Computed values

| formula | symmetry | system | functional | remark | result |
|---|---|---|---|---|---|
| HfSi2 | Cmcm | stoichiometric crystal | RPBE + transition-state theory with r²SCAN vibrations | the same calculation in r2SCAN missed its lab check on diffusion in compounds; a lower path may exist | Arrhenius activation energy of the b-axis net-transport diffusion coefficient (not the tracer one) of Hf at 300 °C 5.65 eV; log10 of the mass-transport (non-tracer) diffusion coefficient of Hf along the b axis in cm²/s at 100 °C -75.6; log10 of the mass-transport (non-tracer) diffusion coefficient of Hf along the b axis in cm²/s at 300 °C -49.0; log10 of the mass-transport (non-tracer) diffusion coefficient of Hf along the b axis in cm²/s at 400 °C -41.6 |
| HfSi | Pnma | Hf-rich by 0.2 at.% | RPBE + transition-state theory with r²SCAN vibrations | the same calculation in r2SCAN missed its lab check on diffusion in compounds; a lower path may exist | Arrhenius activation energy of the b-axis net-transport diffusion coefficient (not the tracer one) of Hf at 300 °C 1.53 eV; log10 of the mass-transport (non-tracer) diffusion coefficient of Hf along the b axis in cm²/s at 100 °C -29.2; log10 of the mass-transport (non-tracer) diffusion coefficient of Hf along the b axis in cm²/s at 300 °C -21.5; log10 of the mass-transport (non-tracer) diffusion coefficient of Hf along the b axis in cm²/s at 400 °C -19.5 |
| HfAl | Cmcm | 0.2 at.% excess Al | RPBE + transition-state theory with r²SCAN vibrations | the same calculation in r2SCAN missed its lab check on diffusion in compounds; a lower path may exist | diffusion activation energy Q of Hf in the c direction at 300 °C (net atomic transport, not tracer) 3.62 eV; log₁₀ of the c-axis Hf diffusivity for net mass transport (not the tracer diffusivity) in cm²/s at 100 °C -51.4; log₁₀ of the c-axis Hf diffusivity for net mass transport (not the tracer diffusivity) in cm²/s at 300 °C -34.6; log₁₀ of the c-axis Hf diffusivity for net mass transport (not the tracer diffusivity) in cm²/s at 400 °C -29.9 |